DFT results

monoclinic HfO<sub>2</sub>, La<sub>Hf</sub>-Sn<sub>Hf</sub> pair, lowest-energy structure taken separately for each charge
functional: DD-r2SCAN
remark: not checked against measurements
algebraically smallest eigenvalue of P<sub>ij</sub>, the elastic dipole tensor, in the -1 charge state with E<sub>F</sub> at the valence-band edge (positive if the crystal expands): 13.5 eV
median eigenvalue of P<sub>ij</sub> for q = -1 and E<sub>F</sub> = E<sub>v</sub> (positive = lattice expansion): 18.9 eV
P<sub>max</sub>(q = -1, E<sub>F</sub> = E<sub>VBM</sub>), largest eigenvalue of the elastic dipole tensor (positive = expansion): 32.0 eV

wurtzite GaN (P63mc), Sn on Ga's site next to Zn on Ga's site, in its lowest form at each charge
functional: hybrid DFT (HSE06)
remark: not checked against measurements
P<sub>min</sub> (q = 0), lowest principal value of the elastic dipole tensor P<sub>ij</sub> (P > 0 for expansion): 9.4 eV
median of the three elastic dipole tensor eigenvalues for the defect with charge 0 (positive when the crystal tends to expand): 10.2 eV
P<sub>1</sub> in the 0 charge state (elastic dipole principal values ordered P<sub>1</sub> ≥ P<sub>2</sub> ≥ P<sub>3</sub>, positive for dilatation of the crystal): 10.2 eV